| Compound | Case | Method | Remark | Result |
|---|---|---|---|---|
| *CH₃C(CH)CH₂ → *CH₂C(CH)CH₂ + *H over Ru(10-15) | - | optB88-vdW//rev-vdW-DF2 | not checked against measurements | reaction energy at infinite separation of the adsorbed species -0.59 eV |
| *CH₂OH → *CHOH + *H over Mo(321) | - | optB88-vdW//rev-vdW-DF2 | not checked against measurements | reaction energy at infinite separation of the adsorbed species -0.11 eV |
| amorphous phase of SiO₂ | reaction Si-O + H2 → Si-H + H-O of one molecule with one Si-O bond, at one 1.63 Å bond picked as typical, with the attacked Si bonded to 4 O, and the leaving O to 2 Si at an angle of 128° to the bond | PBE0-D3(BJ) on r²SCAN+rVV10 geometries | the same calculation in r2SCAN+rVV10 missed its lab check on reaction energies; a learned potential made the glass | energy of the product minus that of the free molecule plus the empty glass 1.55 eV |